Simulation summary

According to PBEsol, Pb8Cd2TeS3Se6 (space group Pm) has a mean nearest-neighbour (NN) distance of sulfur for a coordination number of 6 of 2.919 Å and a mean nearest-neighbour (NN) distance of tellurium for a coordination number of 6 of 3.131 Å.

According to SCAN, CsKS (space group Pnma) (remark: doubtful) has a harmonic mean of the directional hole effective masses of 1.883 mₑ.

At the rVV10 level, WOBr2I2 (space group C2/m) shows an electronic DOS in a window of about ±0.4 eV centered on the Fermi energy of 0.303 states/eV per atom.

At the PBEsol level, the (10-10) facet of titanium carbide Ti2C (space group P-3m1) (10.5 Å thin film) shows a calculated bandgap of 0.00 eV.

At the PBEsol level, In substituting for Ge in Mg3Ge2 (space group P43212) (1 in 16) shows an electronic DOS in a window of about ±0.4 eV centered on the Fermi energy of 0.308 states/eV per atom.

According to PBEsol, the neutral Si vacancy (next to 2 Si and 2 Sn) in SnSi2Ge3 (space group Pmm2) (24-atom cell, chemical potentials of the pure elements) has a defect formation enthalpy ΔH_f of 1.97 eV.

According to r2SCAN, Al4NAs3 (space group C2) has an electronic DOS in a window of about ±0.4 eV centered on the Fermi energy of 0.115 states/eV per atom.

At the r2SCAN level, Mg5S3TeSe (space group Imm2) shows a harmonic mean of the directional hole effective masses of 0.422 mₑ and a Mg5S3Se2–Mg5S3Te2 mixing energy (Immm endmembers as reference) of 12.53 meV atom⁻¹.